Computed values

According to DFT (r2SCAN), BaCa2Al2Ge2 (Immm) has an average atomic basin volume of barium from Bader analysis of 27.8 Å3, an average atomic basin volume of calcium from Bader analysis of 16.4 Å3, an average atomic basin volume of aluminum from Bader analysis of 20.7 Å3 and an average atomic basin volume of germanium from Bader analysis of 44.3 Å3.

At the DFT (r2SCAN) level, Sc3Pd2 (P4/mmm) shows an average atomic basin volume of scandium from Bader analysis of 14.4 Å3 and an average atomic basin volume of palladium from Bader analysis of 26.0 Å3.

According to DFT (r2SCAN), Mg2MnAl3 (Cmcm) has an average atomic basin volume of magnesium from Bader analysis of 6.6 Å3, an average atomic basin volume of manganese from Bader analysis of 23.1 Å3 and an average atomic basin volume of aluminum from Bader analysis of 22.3 Å3.

According to r²SCAN+rVV10, In4GaI5 (I4/m) has an average atomic basin volume of indium from Bader analysis of 31.9 Å3, an average atomic basin volume of gallium from Bader analysis of 25.4 Å3 and an average atomic basin volume of iodine from Bader analysis of 48.2 Å3.

At the DFT (r2SCAN) level, KIn5S8 (C2/m) shows an average atomic basin volume of potassium from Bader analysis of 23.5 Å3, an average atomic basin volume of indium from Bader analysis of 15.9 Å3 and an average atomic basin volume of sulfur from Bader analysis of 29.1 Å3.

At the DFT (r2SCAN) level, La2Rh3Ir2B4 (Fmmm) shows an average atomic basin volume of lanthanum from Bader analysis of 19.5 Å3, an average atomic basin volume of rhodium from Bader analysis of 16.5 Å3, an average atomic basin volume of iridium from Bader analysis of 18.1 Å3 and an average atomic basin volume of boron from Bader analysis of 8.4 Å3.

According to r²SCAN+U, AcMoO3 (Imma) has an average atomic basin volume of actinium from Bader analysis of 20.9 Å3, an average atomic basin volume of molybdenum from Bader analysis of 11.8 Å3 and an average atomic basin volume of oxygen from Bader analysis of 12.5 Å3.

At the r²SCAN+U level, TlRa2Cu2CmO7 (Pmm2) shows an average atomic basin volume of thallium from Bader analysis of 19.8 Å3, an average atomic basin volume of radium from Bader analysis of 25.3 Å3, an average atomic basin volume of copper from Bader analysis of 10.6 Å3, a ⟨V_Bader⟩(Cm) of 15.9 Å3 and an average atomic basin volume of oxygen from Bader analysis of 13.3 Å3.

At the DFT (r2SCAN) level, Sr2Ti6O11N2 (Cm) shows an average atomic basin volume of strontium from Bader analysis of 17.7 Å3, an average atomic basin volume of titanium from Bader analysis of 7.1 Å3, an average atomic basin volume of oxygen from Bader analysis of 13.9 Å3 and an average atomic basin volume of nitrogen from Bader analysis of 14.7 Å3.

At the DFT (r2SCAN) level, La8CoNi2Ru (P2/m) shows an average atomic basin volume of lanthanum from Bader analysis of 30.7 Å3, an average atomic basin volume of cobalt from Bader analysis of 27.9 Å3, an average atomic basin volume of nickel from Bader analysis of 30.6 Å3 and an average atomic basin volume of ruthenium from Bader analysis of 34.7 Å3.

According to r²SCAN+rVV10, C14H9O10S2Yb (P-1) has an average atomic basin volume of ytterbium from Bader analysis of 12.3 Å3, an average atomic basin volume of hydrogen from Bader analysis of 4.6 Å3, an average atomic basin volume of carbon from Bader analysis of 9.9 Å3, an average atomic basin volume of oxygen from Bader analysis of 17.0 Å3 and an average atomic basin volume of sulfur from Bader analysis of 5.0 Å3.

At the DFT (r2SCAN) level, AuSb2As (R-3m) shows an average atomic basin volume of gold from Bader analysis of 24.1 Å3, an average atomic basin volume of antimony from Bader analysis of 23.5 Å3 and an average atomic basin volume of arsenic from Bader analysis of 23.3 Å3.